Calculated properties

non-crystalline Ga-Zn oxide of metal composition Ga:Zn = 1:2, Zn atom (bonded to 4 O; 3.27 Å from the defect) at an O vacancy with one H 3.9 Å away (charge -1; as H on metal; the missing O was bonded to 4 Zn; the metals nearest to the vacant site are Zn at 1.6 Å, Zn at 1.8 Å, Zn at 1.9 Å, Zn at 2.1 Å and Zn at 2.9 Å)
functional: r2SCAN
remark: not checked against measurements; a learned potential made the glass; it may ionize in a larger cell; metals trap two of the electrons, and in HSE06 such forms are almost never as stable as charge +1; without the cell's charged background, about 0.2 eV higher per unit of positive charge; with the core hole its sign may differ
initial-state Zn 1s binding-energy shift (relative to its element's mean in the defect-free film): -0.65 eV
initial-state Zn 1s binding-energy shift (relative to the same atom without the defect): -0.34 eV